{"formula": "Ag3PSe4", "sg": "Pmn2_1, orthorhombic", "xc": "derived from DFT (r²SCAN)", "r2SCAN mean-field band gap underlying one-shot GW [eV]": 0.84}
{"formula": "SrCu2Sn2", "sg": "C2/m, monoclinic", "xc": "the RPA on the bulk modulus (on r²SCAN's orbitals)", "bulk modulus K calculated within the RPA [GPa]": 62}